Simulation summary

Crystal, Space group, System, Theory, Remark, Result
Li2CaBr4, C2/m, -, r2SCAN+D3(BJ), -, calculated band gap 5.37 eV
hexagonal HfZrCGe, P-6m2, "neutral vacancy on the germanium sublattice (next to 6 Zr), 32-atom host supercell", HSE06, -, density of states within about 0.4 eV of the Fermi level 0.344 states/eV per atom
orthorhombic ZrPt6Zn5, Cmmm, "(010) face, 6.0 Å thick film", r2SCAN+SOC, -, calculated band gap 0.00 eV
MgBi2Te4, -, "Zr substituting for Bi in a sheet, 1 in 8", PBEsol, doubtful, work function 4.22 eV
rhombohedral Mn2Ni3Ge, R-3m, "neutral oxygen in an interstitial position, 24-atom host supercell", r2SCAN, -, largest shift of a host atom 0.274 Å
orthorhombic Ag12InAu3, Fmm2, -, r2SCAN, -, energy of formation -0.05 eV per atom
orthorhombic SrSn2Te3, Pmc2_1, "neutral argon in an interstitial position, 24-atom supercell, referenced to the pure elements", r2SCAN, -, defect formation energy 2.17 eV
monoclinic Sn3Ge5Se5Te3, Cm, -, r2SCAN+rVV10, -, lattice constant a 9.321 Å; lattice constant b 8.081 Å; lattice constant c 12.31 Å
AlHfNbO6, P42nm, "neutral Nb-on-Hf antisite, 36-atom cell, from the pure elements", r2SCAN, doubtful: two programs disagree under PBEsol, defect formation energy 2.78 eV
Rh5PtNi2, I4/mmm, "neutral O interstitial, 32-atom cell, from the pure elements", r2SCAN, -, defect formation energy 1.13 eV
monoclinic MgGaAs, C2, "(100) face, 7.4 Å thick film", HSE12s, doubtful: it includes the strain energy of another functional's geometry, surface energy 0.49 J/m²
rhombohedral Ti3Nb2Al2C3, R-3m, -, r2SCAN, -, lattice constant a 3.081 Å; lattice constant c 48.96 Å
tetragonal Ir5Rh4Co, P4/mmm, -, r2SCAN, doubtful, volume 13.7 Å³ per atom
Ba3FeSn2O9, P-3m1, -, r2SCAN+rVV10, -, density of states within about 0.4 eV of the Fermi level 0.103 states/eV per atom; spin polarisation near the Fermi level 91.53 %; largest spin moment on one atom 3.461 μB
rhombohedral LaAuSTe, R-3m, "2D sheet, 1 monolayer", optB86b-vdW, doubtful: it includes the strain energy of another functional's geometry, energy of formation -1.22 eV per atom
tetragonal Co3Pt, I4/mmm, -, MACE-MPA-0 (machine-learned potential), -, bulk modulus 221 GPa